At the rev-vdW-DF2 on r²SCAN+rVV10 geometries level, the reaction Si-C + NH3 → Si-NH2 + H-C of one molecule with one Si-C bond in amorphous SiOCN with 11% H (modelled as Si40O40N18C10H14) (at one 1.89 Å bond picked for a low transition state, with the attacked Si bonded to 2 O, 1 N and 1 C, and the leaving C to 2 H and 2 Si at angles of 101°, 111° and 118° to the bond) (remark: barely checked against measurements; the glass is a bond-switching model; probably about 0.2 eV too low, to judge by coupled cluster on molecules) shows an energy of the transition state with respect to the separated reactants (free molecule and glass) of 1.18 eV and an Ea (from the molecule's lowest state next to the bond) of 1.29 eV.
At the HSE06 + Boltzmann transport with a constant mean free path level, cubic zirconium(III) nitride (r2SCAN structure) (remark: not checked against measurements) shows a transverse Lorentz-force magnetoresistance Δρ/ρ (mean over three axes, B × MFP = 100 T nm) of 0.57 %, a transverse Lorentz-force magnetoresistance Δρ/ρ (mean over three axes, B × MFP = 1000 T nm) of 8.8 %, an ordinary (orbital) longitudinal magnetoresistance averaged over three axes at a field–mean-free-path product of 100 T nm of 0.38 % and an ordinary (orbital) longitudinal magnetoresistance averaged over three axes at a field–mean-free-path product of 1000 T nm of 3.5 %.
At the hybrid DFT (HSE06) level, O-site N in amorphous In-Ga mixed oxide ([In]:[Ga] = 3:1) (at an O site originally bonded to Ga at 1.84 Å, Ga at 1.98 Å, In at 2.24 Å, In at 2.43 Å) (remark: a learned potential made the glass; not checked against measurements, and a related check on crystals missed; one site in one model) shows an energy of reaction of ½N₂ with the oxygen vacancy of charge 0 to give a filled site of charge -1 (Fermi level at the bottom of the conduction band, negative if energetically favourable) of 0.34 eV and an energy of reaction of ½N₂ with the oxygen vacancy of charge +2 to give a filled site of charge -1 (Fermi level at the bottom of the conduction band, negative if energetically favourable) of 1.35 eV.
According to a collision-limit estimate on r²SCAN-D4//PBE0-D3(BJ) with Lindemann falloff, the gas-phase reaction cyclo[C(CH3)CH2CH2CHCHCH] → cyclo[C(CH3)CH2CHCHCHCH] + H (remark: not checked against measurements) has a log10 of the upper limit to the rate constant in s⁻¹ at 300 °C in 100 Pa of N₂ of -9.3.